Task: estimate the r2SCAN result for GaSb (F-43m) with Ge on 6.25% of the Ga sites (1.1×10²¹ cm⁻³) (periodic array of neutral dopants, at the undoped r2SCAN+rVV10 lattice, no spin-orbit coupling) (remark: not checked against measurements; the Fermi level is uncertain; the sampled k-points may miss some valleys).
Answer: penetration of the Fermi level into the conduction band 0.668 eV

Q: What does ωB97M-V/SMD//B3LYP-D4 give for the cleavage of the Si–Si bond in the Si cluster model Si(SiH3)2(OH)-SiH3 by HF in water (1 further explicit water, etchant at 1 mol/L, associative path) (remark: this method missed its lab check; a lower path may exist)?
A: The thermal enthalpy term ΔH‡_therm of the Gibbs energy of activation at 25 °C is 0.0 kJ/mol.

Q: What does r²SCAN on HSE06 geometries give for the Sc–F complex (Sc_{Hf}–F_{O}) in ordered Hf0.5Zr0.5O2 in No. 7 (polar orthorhombic phase, Hf and Zr in alternate (001) planes, charge +1, spin 1/2, on the O site with 2 Hf and 1 Zr at a mean 2.11 Å, about C1 symmetry, nucleus: O with 1 Hf at 2.02 Å, 1 Zr at 2.13 Å and 1 Sc at 2.14 Å, 2.78 Å from the atom with the most spin) (remark: a lower, rearranged state exists)?
A: The ¹⁷O quadrupole coupling constant is 1.64 MHz and the net spin within the atom's Voronoi cell is 0.027 electrons.

Task: estimate the PBEsol on HSE06 geometries result for the S–O complex (S_{P}–O_{P}) in GaP (charge +1, spin 1/2, about Cs symmetry, nucleus: P with 4 Ga at 2.36 to 2.37 Å, 9.81 Å from the atom with the most spin) (remark: this charge is never the stable one).
Answer: net spin within the atom's Voronoi cell 0.004 electrons

Task: estimate the rev-vdW-DF2 result for the reaction Me-amd* → CH3NC(CH3)NCH2* + H* on Ru(10-15) precovered with 3.0 O per nm² (1.35 nm² cell, Me-amd: N,N'-dimethylacetamidinate) (remark: not checked against measurements).
Answer: ΔE_rxn (species adsorbed separately) -0.11 eV

Task: estimate the LAK on r²SCAN geometries result for an O atom (bonded to 4 In; 3.57 Å from the defect) at an O vacancy holding one H (charge +1; as H on metal; the missing O was bonded to 4 In; nearest metals In at 2.2 Å, In at 2.3 Å, In at 2.3 Å, In at 2.4 Å and In at 3.6 Å) in amorphous In-Ga oxide (In:Ga = 3:1) (remark: such values missed their lab check; a learned potential made the glass).
Answer: nuclear quadrupole coupling constant C_Q of ¹⁷O 2.11 MHz

Q: What does G0W0 from r²SCAN + r²SCAN relaxation energies give for a Rh substitutional on Mg in sellaite (MgF2) (remark: less sure for a partly filled d or f shell; an unsure finite-size correction; the carriers may be the host's own; a charge may not be stable; the host's gap may be too narrow; not converged with the cell's size; not checked against measurements)?
A: The double donor level (+2/+1) above Ev is 2.40 eV.

Task: estimate the r²SCAN molecular dynamics result for one impact of a neutral 50 eV Ar atom on fluorinated monoclinic HfO2(-111), with 18.3 F per nm² (incident at 75° from the normal, on a line that passes 0.66 Å from F 1.8 Å above the top and 1.29 Å from F 1.0 Å above the top, slab at 0 K, depths below the host's highest atom, negative above it) (remark: one trajectory, not a mean).
Answer: E_kin,slab(t = 0.8 fs) 0.00 eV, E_kin,slab(t = 5 fs) 0.00 eV, E_kin,slab(t = 9.2 fs) 0.00 eV, E_kin,slab(t = 13.4 fs) 0.01 eV, E_kin,slab(t = 17.6 fs) 0.01 eV and E_kin,slab(t = 21.8 fs) 0.01 eV

Task: estimate the r²SCAN+rVV10 result for the etch step *TiF + HF(g) → *TiF-F + H (on 1 O) (HF splitting its H-F bond) on F-terminated rutile TiO2(110) with terminal and bridging fluorine densities of 5.2 and 5.2 nm⁻², respectively (1.15 nm² surface cell) (remark: sensitive to the slab's thickness; the surface is metastable, as it has a lower form).
Answer: Bader charge on the reacting Ti atom in the transition state 2.38 e, Bader charge on the reacting O atom in the transition state -1.24 e, Bader charge on the reacting F atom in the transition state -0.69 e and Bader charge on the reacting H atom in the transition state 0.68 e

Q: What does PBE0-D3(BJ)/SMD//B3LYP-D4 give for Ti–O bond cleavage in the titanium silicate cluster model Ti(OSiH3)2(OH)–OSiH3 by HF with H3O⁺ in aqueous solution (3 extra explicit H2O, [preassociated etchant] = 1 M, via initial coordination of the entering group to the metal) (remark: this method missed its lab check; includes the metal's uptake of water; the metal may hold too few waters; forms with a further bridge, which can be much lower, were left out)?
A: The G_rel of the reactant complex (RC) at 25 °C, with the infinitely separated reactants set to zero is 2.4 kJ/mol, the ΔG_TS1 referenced to the separate reactants (Ti–F bond making and H transfer, T = 25 °C) is 22.8 kJ/mol, the free energy of intermediate 1 (bond not yet cleaved, new ligand other than water bound to the metal) at 25 °C with respect to the separated reactants is -8.3 kJ/mol, the ΔG of the second intermediate vs. separated reactants (bond intact, new ligand other than H2O on the metal, 25 °C) is -16.2 kJ/mol, the Gibbs energy ΔG of the Ti–O bond-breaking transition state TS3 at 25 °C referenced to infinitely separated reactants is 14.2 kJ/mol and the ΔGPC relative to isolated reactants (T = 25 °C) is -17.5 kJ/mol.

Q: What does HISS give for H in an interstitial position in alpha-quartz GeO2 in No. 152 (net magnetization 1 μB (q = 0), 0 μB (q = -1)) (remark: one charge is never the lowest (negative U); such values missed their lab check)?
A: The E_opt (vertical), electron photoionization to the conduction band from charge -1 is 4.66 eV and the photon energy of vertical emission on hole capture at charge -1, if radiative is 2.25 eV.

Task: estimate the r²SCAN on HSE06 geometries result for the Ti–Ga complex (Ti_{Si}–Ga_{Si}) in 4H-SiC in No. 186 (4H polytype, charge 0, spin 1/2, on the hexagonal site of Si and the quasi-cubic site of Si, about Cs symmetry, nucleus: Si with 4 C at 1.88 to 1.90 Å, 1.88 Å from the atom with the most spin, mean of 2 alike) (remark: probably depends on the cell's size).
Answer: net spin within the atom's Voronoi cell 0.007 electrons

Q: What does harmonic transition-state theory on RPBE//rev-vdW-DF2 give for CH3O(ads) → HCHO(ads) + H(ads) on RuAl(110) with mixed Al/Ru termination?
A: The 200 °C forward rate constant, log10(k/s⁻¹) is 5.7, the 300 °C forward rate constant, log10(k/s⁻¹) is 6.8, the 400 °C forward rate constant, log10(k/s⁻¹) is 7.7 and the lg(k_rev/s⁻¹) at 300 °C, site-normalised, unit coverages is 5.8.

Task: estimate the HISS result for interstitial O near the interface of amorphous HfO2 on monolayer WS2 (0.3 Å into the monolayer WS2 from interface 1, bonded to 3 Hf at charge +1, bonded to 3 Hf at charge -2) (remark: one site in one model; a metastable level in HSE06; its depth differs with its charge; the same calculation in HSE06 missed its lab check).
Answer: (-1/-2) charge transition level above the VBM of monolayer WS2 0.27 eV

Q: What does r2SCAN give for the LiF(210) surface in No. 225 (slab thickness 16.1 Å, cut between planes spaced 0.89 Å, both surfaces terminated by Li and F together, 3.99 Å × 8.92 Å reconstructed cell, F site 0.87 Å beneath the outermost atom)?
A: The QTAIM atomic charge is -0.91 e and the closest F-Li contact is 1.874 Å.

Task: estimate the DD-r²SCAN + one-dimensional multiphonon theory with HSE06 coupling result for Li on Zn's site next to interstitial F in InGaZnO4 in P2/m (with its cations ordered, net spin 4 μB at charge +2 and 3 μB at charge +1) (remark: the same atoms are lower as another defect; from an extrapolated curve; such values missed their lab check badly, and real capture can be far faster).
Answer: direct nonradiative multiphonon hole capture cross section at T = 300 K, initial charge state +1 3e-18 cm²

Q: What does LAK on r²SCAN geometries give for an O atom (bonded to 2 Ga and 2 Zn; 2.73 Å from the defect) at an O vacancy holding one H (charge +1; as H on metal; the missing O was bonded to 2 Ga and 1 Zn; nearest metals Ga at 1.6 Å, Zn at 1.9 Å, Ga at 2.1 Å, Zn at 3.4 Å and Zn at 3.7 Å) in a-Ga-Zn-O (cation ratio Ga:Zn = 2:1) (remark: such values missed their lab check; a learned potential made the glass)?
A: The nuclear quadrupole coupling constant C_Q of ¹⁷O is 5.24 MHz.

Q: What does PBEsol give for randomly placed interstitial N atoms in Al3Ti in I4/mmm (D022 structure, 6.2 per 100 lattice sites)?
A: The density is 3.47 g/cm3 and the volume change relative to the perfect crystal with the same number of lattice sites (uncertainty at least 0.5 percentage points) is 1.7 %.

Task: estimate the HISS result for a Ga dangling bond (backed by three N) with added H near the interface of Si3N4 on the polar faces of GaN (0.6 Å into the GaN from interface 1, the Ga face, (0001), of GaN against Si3N4) (remark: one site in one model; a lower structure may be missing; a form with H as a separate proton is probably lower; not checked against measurements).
Answer: binding energy of H relative to a free H atom (positive if bound), charge state 0 before and after binding 3.47 eV and energy gain upon attaching an isolated hydrogen atom with the electron chemical potential at the VBM of GaN 0.46 eV

Task: estimate the HSE06 ΔSCF on r²SCAN geometries result for Cd on Ga's site next to interstitial Li in wurtzite GaN in P63mc (charge 0, atom: Cd with 4 N at 2.13 to 2.25 Å and 1 Li at 2.40 Å, part of the defect) (remark: such values missed their lab check, which had only other elements).
Answer: ΔEB(Cd 3d) relative to Cd_Ga (q = -1) 0.73 eV

Task: estimate the HSE06 result for the Li–Pt complex (Li_{i}–Pt_{Si}) in Si (charge -1, spin 1, about Cs symmetry, nucleus: Si with 4 Si at 2.36 Å, 5.96 Å from the atom with the most spin, mean of 4 alike) (remark: the ground state is unsure; sensitive to the k-mesh; the isotropic part lacks core polarization).
Answer: isotropic hyperfine constant a(²⁹Si) -16.8 MHz and A_dip(²⁹Si) (A∥ = A_iso + 2A_dip) -1.80 MHz

Q: What does transition-state theory on rev-vdW-DF2 give for one antimony atom adsorbed on a 1T-phase ZrS2 monolayer (remark: the same calculation in r2SCAN+rVV10 missed its lab check on barriers; assumes that the spin changes freely along the path; the prefactor is assumed, and may be tenfold off)?
A: The per-path rate constant for hopping in the lowest-barrier direction at 25 °C is 1.1e+07 s⁻¹, the per-path rate constant for hopping in the lowest-barrier direction at 100 °C is 2e+08 s⁻¹, the per-path rate constant for hopping in the lowest-barrier direction at 250 °C is 5.8e+09 s⁻¹ and the per-path rate constant for hopping in the lowest-barrier direction at 400 °C is 4e+10 s⁻¹.

Q: What does r²SCAN+rVV10 with PBEsol's Born charges and ε∞ give for (Sc, Ta) co-doped SrZrO3 perovskite (1 Sc and 1 Ta on Zr sites per 8 f.u.) (lowest-energy ordering found, zero-stress cell, space group P-1, pseudocubic lattice parameters a ≤ b ≤ c, single domain at 0 K under fixed strain) (remark: this method missed its lab check)?
A: The min. principal dielectric constant (static) is 33.5, the principal static dielectric constant ε2 (ε1 ≤ ε2 ≤ ε3) is 35.0 and the largest principal static dielectric constant is 39.0.

Task: estimate the HSE06 result for interstitial H near the interface of SiO2 on the polar faces of Al0.25Ga0.75N (1.5 Å into the amorphous SiO2 from interface 1, the metal face, (0001), of Al0.25Ga0.75N against SiO2, bonded to 1 O at charge +1, bonded to 1 Ga at charge -1) (remark: one site in one model; the H stays a proton, with its electrons on the stack's own atoms; this method missed its lab check).
Answer: isotropic HFCC (69Ga) of the atom with the largest spin population, charge state 0 3865.4 MHz

Task: estimate the RPBE//rev-vdW-DF2 result for the reaction RhF6* → RhF5* + F* on Si-terminated MnP-type RhSi(011) (axes b < a < c) precovered with 7.6 CH3 per nm² (surface cell area 1.58 nm²) (remark: the layer rearranges into a higher form than its reference, and a lower one may exist; the search may have missed a lower arrangement of the layer).
Answer: ETS − EIS, with the adsorbed reactant as initial state 0.37 eV and coverage-induced shift of the transition-state energy from its clean-surface value, both relative to the gas phase 2.84 eV

Task: estimate the binary-encounter-Bethe (BEB) theory on G0W0 levels//ωB97X-D3(BJ) result for gaseous MoOCl (name: chlorooxomolybdenum) (remark: not checked against measurements).
Answer: total electron ionization cross section at 70 eV 10.0 Å², total electron ionization cross section at 100 eV 9.81 Å², total electron ionization cross section at 200 eV 7.89 Å², total electron ionization cross section at 500 eV 4.69 Å² and total electron ionization cross section at 1000 eV 2.86 Å²

Task: estimate the DD-PBE0 on HSE06 geometries result for the vacancy–Mg complex (V_{Al}–Mg_{Al}) in AlN (charge 0, spin 1, about Cs symmetry, nucleus: Al with 4 N at 1.83 to 1.89 Å, 1.89 Å from the atom with the most spin, mean of 2 alike) (remark: the ground state is unsure; may be spin-contaminated).
Answer: ²⁷Al nuclear quadrupole coupling constant (NQCC) 4.75 MHz and net spin within the atom's Voronoi cell 0.001 electrons

Q: What does r²SCAN+rVV10//rev-vdW-DF2 give for Ni(CO)4 on the CH3-modified NiSi2(111) slab (silicon termination, initial CH3 surface density 5.2 per nm²) (surface cell area 1.15 nm²) (remark: the same calculation in rev-vdW-DF2 missed its lab check on clean surfaces)?
A: The adsorption energy E_ads (negative = bound) is -0.43 eV and the change in E_ads with respect to the pristine surface (positive = less strongly bound) is 0.00 eV.

Task: estimate the r2SCAN result for migration of the H interstitial in Ta5N6 in No. 193 (at the highest-energy saddle point for 3D diffusion, H coordinated by 1 N) (remark: the real crystal is probably full of vacancies, unlike this ideal one; rough, from a coarse k-mesh).
Answer: relaxation volume 4.4 Å3

Q: What does LAK on r²SCAN geometries give for a Ga atom (bonded to 4 O; 3.72 Å from the defect) at interstitial H (charge +1; as a hydroxyl; nearest metals Ga at 2.4 Å, Ga at 2.5 Å, Ga at 2.5 Å, Zn at 3.0 Å and Ga at 3.1 Å) in a-Ga-Zn-O (cation ratio Ga:Zn = 5:1) (remark: such values missed their lab check; a learned potential made the glass)?
A: The C_Q(⁷¹Ga) is -11.8 MHz.

Task: estimate the r²SCAN-D4/SMD//B3LYP-D4 result for the wet-etch step in which OH⁻ breaks the Ge-Ge bond of Ge(OH)-Ge at a corner of a ten-atom germanium cluster terminated by H (cluster model of the (111) Ge face), in aqueous solution (explicit solvation by 3 extra waters, 1 molar etchant, direct channel, not via an adduct) (remark: this method missed its lab check; ωB97M-V's barriers for Ge and SiGe are far above those from measured etch rates).
Answer: largest free energy barrier at 25 °C measured from the reactants or any preceding minimum 76.2 kJ/mol and per-bond log10 TST rate (rate in s⁻¹) for 1 M etchant at T = 25 °C -0.6

Task: estimate the HSE06 ΔSCF on r²SCAN geometries result for the Mg–Be complex (Mg_{In}–Be_{In}) in InP (charge 0, atom: Mg with 3 P at 2.45 to 2.48 Å, part of the defect) (remark: such values missed their lab check, which had only other elements; one k-point can split like atoms by about 0.3 eV; the frozen core may make Mg's shifts 10 to 20% too large).
Answer: ΔEB(Mg 2p) relative to Mg_In (q = -1) 1.02 eV